Calculations on the polar Pca2₁ phase of HfO2 with 18.8 cat.% Nd and compensating vacancies on 4.69% of O sites (fully relaxed, single Hf26Nd6O61 SQS) with LDA (remark: not checked against measurements; the polar phase is strongly distorted) yield a mean high-frequency relative permittivity of 5.01.